| compound | symmetry | system | functional | result |
|---|---|---|---|---|
| ordered Sn<sub>0.5</sub>Si<sub>1.5</sub>GeC | Pm, No. 6 | external pressure of 20 GPa | GFN1-xTB (tight binding) | average volume per atom 13.8 Å3/atom |
| CuAu-I ordered GaInAs2 | P-4m2 | - | PBEsol | unit-cell edge length a 4.148 Å; c lattice constant 5.903 Å; crystallographic density D<sub>x</sub> 5.467 g/cm³; mean distance to the closest neighbouring atom 2.513 Å; d<sub>min</sub>(As–first shell) 2.480 Å; longest center-to-vertex distance in the As coordination polyhedron 2.615 Å |
| ordered In<sub>0.4</sub>Ga<sub>0.6</sub>P | R3m, No. 160 | (0001)-plane biaxial strain: -1.5% | PBEsol | hole effective mass m<sub>h</sub>* harmonically averaged over directions 0.198 m₀; E<sub>strained</sub> − E<sub>unstrained</sub> 5.218 meV atom⁻¹; mean in-plane stress σ<sub>∥</sub> (positive = tensile) -2.538 GPa |
| ordered Hf<sub>0.5</sub>Ti<sub>0.5</sub>O<sub>2</sub> | I4<sub>1</sub>md, No. 109 | - | LDA | CBM effective mass 1.19 m₀ |